Simulation summary

r2SCAN+SOC predicts that intermetallic BaIrIn4 (space group #51) (remark: doubtful: it includes the strain energy of another functional's geometry) has a formation energy per atom of -0.48 eV atom⁻¹.

HISS predicts that Sr4SbBr5 (space group #12) has a calculated electronic band gap of 2.38 eV.

r²SCAN predicts that a neutral Ti-on-Sr antisite in strontium tantalum titanium oxide (Sr4TaTi3O12) (space group #229) (supercell size: 40 atoms, reference: pure elements) has an E_form of 6.11 eV.

GGA-PBEsol predicts that the neutral H self-interstitial in strontium nickel hydride (SrNiH6) (space group #166) (supercell size: 32 atoms, reference: pure elements) has an E_form of 0.82 eV.